When an ordered monolayer of the thiol C12H23F3S (R-SH → RS* + ½ H2, R = 12,12,12-trifluorododecyl) on (100) face of bare copper (surface density 3.94 molecules per nm², 1 in each cell) is calculated with r2SCAN+rVV10 on rev-vdW-DF2 geometries (remark: not checked against measurements), the substrate workfunction (WF) before SAM deposition is 4.66 eV.